1. Ag3PO4 in P-43n, (211) surface, ending in O over Ag, from the bulk band edges: r²SCAN conduction band minimum below the vacuum level 5.9 eV
2. KNaNdNbO5(100) surface in P4/nmm, top layer 2 O, then KNaNdNbO, from the bulk band edges: r²SCAN (remark: 4f levels left out) conduction band minimum below the vacuum level 0.5 eV
3. PZT 50/50 (Pb2ZrTiO6) in P4mm, (110) facet, top layer Pb2O2, then ZrTiO4, from the bulk band edges: r²SCAN conduction band minimum below the vacuum level 2.3 eV
4. B6P in R-3m, (10-11) surface, ending in P over B, from the bulk band edges: r²SCAN conduction band minimum below the vacuum level 4.1 eV